{"formula": "Fe₂Co₂Ni", "sg": "I4mm", "xc": "vdW-DF-cx", "remark": "doubtful: it includes the strain energy of another functional's geometry", "formation energy [eV/atom]": 0.06}
{"formula": "AlGa₂PAs₂", "sg": "Imm2", "xc": "r²SCAN", "longitudinal speed of sound in a polycrystal [km/s]": 5.753, "transverse speed of sound in a polycrystal [km/s]": 3.359, "elastic Debye temperature [K]": 396.2}
{"formula": "AgScBi₂O₇", "sg": "I4̄m2", "case": "under 2.5 GPa pressure", "xc": "PW91", "volume [Å³/atom]": 15.6}
{"formula": "tantalum pentoxide", "sg": "I4/mmm", "xc": "GGA-PBEsol", "lattice constant a [Å]": 5.252, "lattice constant c [Å]": 9.590, "density [g/cm³]": 5.548, "mean distance to the nearest neighbour [Å]": 1.909, "shortest distance from O to its first shell of neighbours [Å]": 1.887, "longest distance from O to its first shell of neighbours [Å]": 1.926, "experiment": "Ta2O5 (phase not stated): density = 8.2 g/cm³ (printed as specific gravity)"}
{"formula": "Ru₂PtIrSi₄", "sg": "Pm", "xc": "PW91", "remark": "doubtful: it includes the strain energy of another functional's geometry", "formation energy [eV/atom]": -0.64}
{"formula": "titanium monosilicide", "sg": "Cmmm", "xc": "GGA-PBE", "volume [Å³/atom]": 14.6}
{"formula": "Pd3Nb2Se8", "sg": "Pbam", "case": "-3.6% biaxial strain in the (010) plane, other dimensions held", "xc": "GGA-PBE", "energy relative to the unstrained cell [meV/atom]": 14.61, "mean in-plane stress, positive in tension [GPa]": -2.906}
{"formula": "W2MoGeSi5", "sg": "Fmm2", "case": "+1.6% biaxial strain in the (001) plane", "xc": "DFT-LDA", "volume [Å³/atom]": 13.7}